DFT results

tetragonal Zr4AlGe [I422] was studied in DFT (r2SCAN), where its average DOS within approximately ±0.2 eV of the Fermi level equals 0.689 states/eV per atom. triclinic CuInSiTe3Se [P1] was studied in hybrid DFT (HSE06), where its atomic volume equals 29 A^3/atom. cubic H [Pa-3] (at 1 GPa) was studied in rVV10 (remark: doubtful: two programs disagree under rVV10), where its atomic volume equals 8 A^3/atom. Within rev-vdW-DF2, orthorhombic Ba2Ir2RhAuB4 [C222] is found to have an atomic volume of 18 A^3/atom. orthorhombic Ir2CuNiAl4 [C222] was studied in DFT (PBEsol), where its bulk elastic modulus equals 194 GPa. orthorhombic BaZn2AlSn [Fmm2] was studied in DFT (r2SCAN), where its average DOS within approximately ±0.4 eV of the Fermi level equals 0.330 states/eV per atom. Zr2V2CN3 [Pm] was studied in DFT (PBEsol), where its bulk elastic modulus equals 267 GPa. rhombohedral Y2NO [R-3m] (on the lattice of Sc2NO) was studied in DFT (r2SCAN), where its phonon contribution to the basal-plane electrical resistivity at 300 K equals 6.605 μΩ·cm, its c-axis electron-phonon resistivity at 300 K equals 6.522 μΩ·cm, its λ equals 0.323 and its mean free path of electrons at 300 K equals 16.84 nm.